At the hybrid DFT (HSE06) level, the (Al_Ge + Y_Ge) complex in hexagonal germanium oxide (charge -1, spin 1/2, about C1 symmetry, nucleus: Ge with 4 O at 1.71 to 1.75 Å, 3.58 Å from the atom with the most spin) shows a quadrupole coupling eQVzz/h of ⁷³Ge of 22.7 MHz, a field-gradient asymmetry η of 0.15, a net spin on the atom (in its Voronoi cell) of -0.001 electrons, a net s spin on the atom (in its PAW sphere) of -0.001 electrons, a net p spin on the atom (in its PAW sphere) of -0.001 electrons and a net d spin on the atom (in its PAW sphere) of 0.001 electrons.